We ran r2SCAN meta-GGA on a Zn atom (neighbours O at 1.93, 1.94, 1.95 and 2.09 Å; nearest metal Zn at 2.68 Å; 3.91 Å from the defect) at interstitial H (charge +1; as a hydroxyl; nearest metals Zn at 2.4 Å, Zn at 2.5 Å, Zn at 2.6 Å, Zn at 2.6 Å and Zn at 2.7 Å) in amorphous indium-zinc oxide (1:5 In:Zn) (remark: not checked against measurements; a learned potential made the glass; includes a lasting rearrangement of the glass; without the cell's charged background, about 0.2 eV higher per unit of positive charge; with the core hole its sign may differ) and found that its Zn 1s binding energy shift in the initial-state approximation, relative to the Zn mean in the pristine film is -0.09 eV and its initial-state contribution to the Zn 1s binding energy shift, referenced to the same atom with no defect present is 0.22 eV.
When the band of the O-H stretch of hydrogen-bonded OH bonded to two Hf (one mode per cell) at the reacting site before the step O-H* + SiMe2(NMe2)2 → O-SiMe2(NMe2)* + HNMe2 on hydroxylated (-111) face of monoclinic-phase HfO2 with singly coordinated OH at 2.3 nm⁻² and bridging OH at 2.3 nm⁻² (supercell cross-section 1.3 nm²) is calculated with DFT (PBEsol) (remark: such values missed their lab check in r2SCAN+rVV10), the harm. freq. is 2687 1/cm.
We ran B2GP-PLYP-D3(BJ)//ωB97X-D3(BJ) on the gas-phase dissociative electron attachment e⁻ + SnH2(NMe3) → SnH(NMe3) + H⁻ (remark: not checked against measurements) and found that its thermochemical onset at 0 K is 2.17 eV.
When Y on Si's site in β-Si3N4 [P63/m] (in its lowest form at each charge) is calculated with r2SCAN meta-GGA (remark: not checked against measurements), the (0/-) thermodynamic transition level above the valence band edge is 0.21 eV, the pressure coefficient of the (0/-1) transition level relative to the valence band maximum is 1 meV/GPa and the pressure coefficient of the (0/-1) transition level relative to the conduction band, as depth below the CBM is 13 meV/GPa.
We ran LAK ΔSCF on r2SCAN geometries on a Zn atom (neighbours O at 1.89, 1.93 and 1.99 Å; H at 1.81 Å; nearest metal Zn at 3.01 Å; 1.76 Å from the defect) at an O vacancy holding one H (charge -1; as H on metal; the missing O was bonded to 4 Zn; nearest metals Zn at 1.8 Å, Zn at 1.8 Å, Zn at 2.2 Å, Zn at 2.7 Å and Zn at 3.3 Å) in amorphous gallium-zinc oxide (1:5 Ga:Zn) (remark: not checked against measurements; a learned potential made the glass; metals trap two of the electrons, and in HSE06 such forms are almost never as stable as charge +1; without the cell's charged background, about 0.2 eV higher per unit of positive charge) and found that its Zn 2p XPS binding energy shift vs. the mean over Zn atoms in the defect-free film is 0.31 eV.
When a free-standing (101) film of 6 cation layers cut from rutile (P42/mnm) TiO2 (2×1 cell, with 2 HCl taken up on each face per 50 Å² cell) is calculated with one-shot HSE06 on r2SCAN+rVV10 orbitals and geometries (remark: not checked against measurements; sensitive to the arrangement of H; one-shot gaps come out too wide in this compound; the k-mesh can miss a band edge), the E_vac − E_CBM(bulk) averaged over both faces is 4.90 eV.
We ran LAK on r2SCAN geometries on a Zn atom (bonded to 4 O at 1.91 to 2.23 Å) in low-density a-InGaZnO4 model with ρ = 4.75 g·cm⁻³ (defect-free, melt-quenched sample 4) (remark: such values missed their lab check; a learned potential made the glass) and found that its ⁶⁷Zn quadrupolar coupling constant C_Q is 38.7 MHz.
When the reaction benzaldehyde → C7H5O* + H* (by C-H scission) on bare Mo(110) (1.12 nm² cell) is calculated with r2SCAN+rVV10, the dTS(C–H) of the bond cleaved in the reaction is 1.69 Å, the lower bound on the imaginary frequency of the transition state is 1011 1/cm and the ZPE correction to ETS (reference: separated reactants) is -0.27 eV.
When polar Pca2₁ ZrO2 containing In on 6.25% of cation sites together with compensating O-site vacancies on 1.56% of O sites ((001) film, -2% biaxial strain, Zr30In2O63 SQS cell, single domain, axis 1 = long axis, axis 3 ∥ P (fluorite reference)) is calculated with r2SCAN meta-GGA (remark: not checked against measurements), the 31 component of the piezoelectric stress tensor e is -0.81 C m⁻², the 32 component of the piezoelectric stress tensor e is -1.64 C m⁻², the 15 component of the piezoelectric stress tensor e is 0.00 C m⁻² and the 24 component of the piezoelectric stress tensor e is 0.81 C m⁻².
When an O atom (bonded to 1 Ga and 2 Zn; 3.81 Å from the defect) at interstitial H (charge -1; as H on metal; nearest metals Zn at 1.6 Å, Zn at 1.6 Å, In at 2.7 Å, Zn at 3.1 Å and Zn at 3.2 Å) in amorphous InGaZnO_x (In/Ga/Zn molar ratio 1/3/6) is calculated with r2SCAN meta-GGA (remark: not checked against measurements; a learned potential made the glass; usually not the lowest form at this charge; includes a lasting rearrangement of the glass; without the cell's charged background, about 0.2 eV higher per unit of positive charge; with the core hole its sign may differ), the O 1s binding energy shift in the initial-state approximation, relative to the O mean in the pristine film is -0.52 eV and the initial-state contribution to the O 1s binding energy shift, referenced to the same atom with no defect present is -0.08 eV.
We ran optB88-vdW//rev-vdW-DF2 on CHCHC adsorbed on N-terminated ε-TaN(10-11) (remark: the same calculation in rev-vdW-DF2 missed its lab check) and found that its E_f (vs. CH4(g), H2(g)) is 2.76 eV.
We ran ωB97M-V//ωB97X-D3(BJ) on the product complex for the gas-phase ligand-exchange reaction TaI5 + Zn(C2H5)2 → Ta(C2H5)I4 + Zn(C2H5)I (singlet state) (remark: not checked against measurements) and found that its enthalpy at 298 K with respect to the infinitely separated reactants is -128.9 kJ mol⁻¹.